Computed values

| compound | system | method | computed widest band gap in the vicinity of the Fermi level [eV] | computed E_LUMO − E_HOMO [eV] |
|---|---|---|---|---|
| GeSe | sheet | HSE06 | 1.250 | 1.250 |